{"compound": "Sb6 Se1 Te8", "space_group": "C2/m, No. 12", "method": "PET-OMat-S+D3(BJ) (machine-learned potential)", "B0 [GPa]": 27}
{"compound": "CaAgZnSi2 (calcium silver zinc silicide)", "space_group": "I-4m2, No. 119", "system": "neutral V_Ag, 25-atom cell, from the pure elements", "method": "hybrid DFT (HSE06)", "remark": "doubtful: it includes the strain energy of another functional's geometry", "E_form [eV]": 1.0}
{"compound": "Zr-Ti-Rh compound Zr2TiRh3", "space_group": "Immm, No. 71", "system": "(001) slab, 7.3 Å film", "method": "hybrid DFT (HSE06)", "computed energy band gap [eV]": 0.0}
{"compound": "ordered Ba0.5Sr0.5AgZn", "space_group": "P-3m1, No. 164", "method": "PET-OMAD-S (machine-learned potential)", "heat of formation [eV atom⁻¹]": -0.2}
{"compound": "RhAl3S6", "space_group": "R-3", "system": "(11-20) surface, 12.0 Å film", "method": "DFT (r2SCAN)", "electron affinity χ [eV]": 5.7}
{"compound": "Y2Pt3Pd3", "space_group": "Pmmm", "system": "Ag substituting for Pt (site 3 of 3), 1 in 12", "method": "r2SCAN+SOC", "average DOS within approximately ±0.4 eV of the Fermi level [states/eV per atom]": 0.564}
{"compound": "Ba-Mg-Al compound BaMg5Al2", "space_group": "Immm, No. 71", "system": "Sr_Ba, 25% Sr", "method": "r2SCAN+SOC", "average DOS within approximately ±0.4 eV of the Fermi level [states/eV per atom]": 0.384}
{"compound": "Fe-Pd compound Fe4Pd5", "space_group": "I4/mmm, No. 139", "system": "Co_Fe, 1 in 12", "method": "r2SCAN+rVV10", "average DOS within approximately ±0.4 eV of the Fermi level [states/eV per atom]": 0.657, "degree of spin polarisation around EF [%]": -57.32, "net magnetic moment of the simulation cell (spin only) [Bohr magnetons]": 41.24, "largest on-site spin moment [Bohr magnetons]": 3.325}
{"compound": "HfMoGe (hafnium molybdenum germanide)", "space_group": "Pnma, No. 62", "system": "(001) slab, 4.1 Å film", "method": "BEEF-vdW", "remark": "doubtful: it includes the strain energy of another functional's geometry", "surface energy [J m-2]": 2.2}
{"compound": "Fe-Pt-Ni compound Fe3Pt2Ni3", "space_group": "Pmmm, No. 47", "system": "neutral V_Fe (site 1 of 3), 32-atom cell", "method": "DFT (r2SCAN)", "average DOS within approximately ±0.4 eV of the Fermi level [states/eV per atom]": 0.609, "degree of spin polarisation around EF [%]": -54.11, "net magnetic moment of the simulation cell (spin only) [Bohr magnetons]": 46.56, "largest on-site spin moment [Bohr magnetons]": 3.317}
{"compound": "Ti-Mo-Rh compound Ti3MoRh2", "space_group": "P-3m1, No. 164", "system": "(10-10) slab, 11.3 Å film", "method": "GAM", "average DOS within approximately ±0.2 eV of the Fermi level [states/eV per atom]": 0.693}
{"compound": "Hf-Ta-Ag compound HfTaAg", "space_group": "P4/nmm, No. 129", "system": "(101) slab, 12.8 Å film", "method": "MS-PBEl", "average DOS within approximately ±0.2 eV of the Fermi level [states/eV per atom]": 0.935}